With r²SCAN+rVV10, we obtain for the W(110)/wz-Al₀.₆₇Sc₀.₃₃N(0001)/W(110) heterostructure under short-circuit conditions (8 cation planes thick, ordered alloy with zigzag chains of the rarer cation, bcc W strained to fit the film, abrupt single-domain model, polarized from bottom to top, with one N moved from the film's outermost layer into the electrode at the bottom interface, one per 83 Å², neutral cell) (remark: not checked against measurements) a relaxed vacancy–W nearest-neighbor distance of 2.20 Å, a relaxed vacancy–Sc nearest-neighbor distance of 1.80 Å, a relaxed vacancy–N nearest-neighbor distance of 2.68 Å, a relaxed vacancy–Al nearest-neighbor distance of 1.71 Å and an equilibrium distance from the moved N to the nearest W of 2.00 Å.